DFT results

r2SCAN+U predicts that Ag2NiCoF7 (space group Imma) has a 4d-projected electron count per Ag site in the occupied bands of 9.9, a centroid of the occupied Ag 4d PDOS (E_VBM = 0) of -1.04 eV, a 3d-projected electron count per Ni site in the occupied bands of 8.1, a centroid of the occupied Ni 3d PDOS (E_VBM = 0) of -2.49 eV, a 3d-projected electron count per Co site in the occupied bands of 6.7 and a centroid of the occupied Co 3d PDOS (E_VBM = 0) of -5.69 eV.
r2SCAN meta-GGA predicts that the Mössbauer signal from 193Ir nuclei in Au2IrTi2 (space group Cmmm, orthorhombic) has an Ir Mössbauer ΔEQ of -0.31 mm/s, an EFG tensor eigenvalue Vzz for Ir of -2.03 ×10²¹ V/m² and an EFG asymmetry parameter η at the Ir site of 0.12.